DFT results

DD-r²SCAN gives yttrium substituting for germanium neighboring nitrogen substituting for oxygen in hexagonal germania (energetically preferred configuration in each charge state) (remark: the pair may not be bound; not checked against measurements) a relaxation volume ΔV_rel of the -2 charge state, Fermi energy at the valence band edge of 10.0 Å3, a relaxation volume of the defect with charge -2, electron chemical potential at the CBM of -5.2 Å3, a rate of change of the formation energy with equibiaxial tensile strain in (001), charge -2, Fermi level at the top of the valence band of 8 meV/%, a strain sensitivity of the defect formation energy under [100] uniaxial tensile stress, signed minimum over orientations (q = -2, Fermi level at VBM) of -13 meV/% and an upper limit over orientations of the formation energy vs. tensile strain slope, uniaxial stress along [100], charge -2, Fermi energy at the valence band edge of 32 meV/%.

LAK on r²SCAN geometries gives a Ga atom (bonded to 4 O at 1.82 to 1.92 Å) in amorphous gallium-zinc oxide (1:2 Ga:Zn) (quenched sample no. 3, free of defects) (remark: such values missed their lab check; a learned potential made the glass) a C_Q (e²qQ/h) of ⁷¹Ga of 21.7 MHz.

rev-vdW-DF2 predicts that the reaction ScCp3* → Sc(cyclo[CCHCHCHCH])Cp2* + H* on Al/Sc-terminated Al3Sc(111) precovered with 2.5 (Cp) per nm² (A = 2.03 nm²) (remark: this method missed its lab check on clean surfaces' barriers; the surface itself rearranges; any barrier to entering the layer is left out; only an estimate, as no saddle converged) has a transition-state energy referenced to the vapour-phase reactant of -0.04 eV.

HISS gives Rh on Ti's site in rutile TiO2 [P42/mnm] (net spin 2 μB at charge +1 and 1 μB at charge 0, in a metastable form at charge +1 and 0) (remark: depends on the cell's size; such values missed their lab check) a vertical photoluminescence energy for electron capture at charge +1 of 2.32 eV and a vertical photoionization energy for electron emission from charge state 0 of 3.97 eV.